Calculated properties

When the (310) surface of LiY3S4 [Pm-3m] is calculated with r²SCAN, the specific surface energy is 0.86 J m⁻².

When the (100) surface plane of Ti2FeNiSn2 [P-4m2] is calculated with r²SCAN, the specific surface energy is 1.71 J m⁻².

When the (11-2) surface plane of C14H24 [C2/m] is calculated with r2SCAN+rVV10, the specific surface energy is 0.07 J m⁻².

When the (111) surface of OF2 [Aea2] is calculated with r2SCAN+rVV10, the specific surface energy is 0.08 J m⁻².

When the (311) surface of LaInSe2 [Fd-3m] is calculated with r2SCAN+rVV10, the specific surface energy is 0.55 J m⁻².

We ran GGA-PBEsol on the (311) surface plane of HfTi2Mo [F-43m] and found that its specific surface energy is 2.07 J m⁻².

We ran r2SCAN+rVV10 on the (10-1) surface plane of LaBN2 [P2_1] and found that its specific surface energy is 1.30 J m⁻².

When the (100) surface plane of beta-PdCu is calculated with r²SCAN, the specific surface energy is 1.90 J m⁻².

We ran r²SCAN on the (0001) surface plane of YGeI [P-3m1] and found that its specific surface energy is 0.02 J m⁻².

We ran r2SCAN+rVV10 on the (10-1) surface of Cs2CdGeSe4 [C2/c] and found that its specific surface energy is 0.27 J m⁻².

We ran r2SCAN+rVV10 on the (011) surface plane of Ba2Sr2AsPH2 [P2_1] and found that its specific surface energy is 0.61 J m⁻².

We ran r²SCAN on the (100) surface plane of silver(I,III) oxide (AgO) [C2/m] and found that its specific surface energy is 0.33 J m⁻².

We ran r²SCAN on the (130) surface plane of Ti3AlN [Cmcm] and found that its specific surface energy is 2.08 J m⁻².

When the (11-20) surface of Cs4BeBiSb [R3m] is calculated with r2SCAN+rVV10, the specific surface energy is 0.29 J m⁻².

When the (112) surface plane of PdCu3Zn4 [I4/mmm] is calculated with r²SCAN, the specific surface energy is 1.46 J m⁻².

We ran r2SCAN+rVV10 on the (10-11) surface of Si2O3(CN2) [R32] (remark: may be polar) and found that its specific surface energy is 1.68 J m⁻².

We ran r²SCAN on the (210) surface of BaSnGe [Pnma] and found that its specific surface energy is 0.41 J m⁻².

When the (100) surface plane of Fe2RuTe3Se3 [P2_12_12_1] (without spin polarization) is calculated with r2SCAN+rVV10, the specific surface energy is 1.10 J m⁻².

We ran r²SCAN on the (20-1) surface plane of ZnHf2Zr3Ta2O16 [P2_1] and found that its specific surface energy is 1.35 J m⁻².

When the (001) surface of Cu6Be6Zn [I4/mmm] is calculated with r²SCAN, the specific surface energy is 1.57 J m⁻².

When the (102) surface plane of ZnGaAlSiN4 [I-4] is calculated with r²SCAN, the specific surface energy is 2.28 J m⁻².

When the (001) surface plane of LiTlS [P4/nmm] is calculated with GGA-PBEsol, the specific surface energy is 0.09 J m⁻².

When the (114) surface plane of chalcopyrite TlAgTe2 is calculated with r2SCAN+rVV10, the specific surface energy is 0.37 J m⁻².

We ran r²SCAN on the (111) surface of L12 Pt3Ga [Pm-3m] and found that its specific surface energy is 1.61 J m⁻².